Calculations on a shorted capacitor of polar (Pca21) Hf0.5Zr0.5O2 (001) on Ti-ended TiN(111) and under Ta-ended TaN(111) (8 cation planes thick, ordered alloy, rock-salt TiN and rock-salt TaN strained to fit the film, abrupt single-domain model, polarization counted from cubic fluorite, polarized away from the top interface) with r2SCAN+rVV10 (remark: not checked against measurements; the film became distorted at an interface) yield a mean bulk cation–anion polar displacement along the out-of-plane direction of 0.29 Å. Calculations on a shorted capacitor of polar (Pca21) ZrO2 (111) between Cr(111) electrodes (6 cation planes thick, bcc Cr strained to fit the film, abrupt single-domain model, polarization counted from cubic fluorite) with r2SCAN+rVV10 (remark: not checked against measurements) yield a mean bulk cation–anion polar displacement along the out-of-plane direction of 0.17 Å. With r2SCAN+rVV10, we obtain for a shorted capacitor of wurtzite ZnO (0001) between W-ended WN(0001) electrodes (8 cation planes thick, NiAs-type WN strained to fit the film, single domain) (remark: not checked against measurements) a mean bulk cation–anion polar displacement along the out-of-plane direction of 0.63 Å. With r2SCAN+rVV10, we obtain for a polar orthorhombic Hf₀.₅Zr₀.₅O₂(111) thin film (space group Pca2_1) with platinum (111) top and bottom electrodes shorted together (6 cation planes thick, ordered alloy, fcc Pt strained to fit the film, abrupt single-domain model, polarization counted from cubic fluorite, with 1/2 O added and 1/2 H added for each outermost cation at its top interface, polarized away from the top interface) (remark: not checked against measurements) a mean bulk cation–anion polar displacement along the out-of-plane direction of 0.17 Å. With r2SCAN+rVV10, we obtain for a metal–ferroelectric–metal stack (P4mm PbZr₀.₅Ti₀.₅O₃ (001) film, RhAl (001) electrodes with Rh termination, short-circuited) (16 cation planes thick, ending in (Zr,Ti)O2 below and PbO above, ordered alloy, CsCl-type RhAl strained to fit the film, abrupt single-domain model, polarized away from the top interface) (remark: not checked against measurements) a mean bulk cation–anion polar displacement along the out-of-plane direction of 0.42 Å. Calculations on a shorted metal-ferroelectric-metal structure of Pca2_1 ZrO₂(001) with N-terminated TiN(111) as top and bottom electrodes (8 cation layers, rock-salt TiN strained to match the film, abrupt interfaces, single domain, polarization referenced to cubic fluorite) with r2SCAN+rVV10 (remark: not checked against measurements) yield a mean bulk cation–anion polar displacement along the out-of-plane direction of 0.29 Å. With r2SCAN+rVV10, we obtain for a short-circuited Cr(110)/HfO₂(001)/Cr(110) capacitor with a polar Pca2_1 film (monodomain film of 8 cation layers, body-centered cubic chromium strained to match it, abrupt interfaces, cubic fluorite as the nonpolar reference) (remark: not checked against measurements) a mean bulk cation–anion polar displacement along the out-of-plane direction of 0.29 Å. With r2SCAN+rVV10, we obtain for a wurtzite-phase Zn₀.₆₇Mg₀.₃₃O(0001) layer between two gold (111) contacts held at the same potential (single-domain ordered-alloy slab with 8 cation planes, minority cations forming zigzag chains, fcc gold strained to fit the slab, atomically abrupt interfaces) (remark: not checked against measurements) a mean bulk cation–anion polar displacement along the out-of-plane direction of 0.61 Å.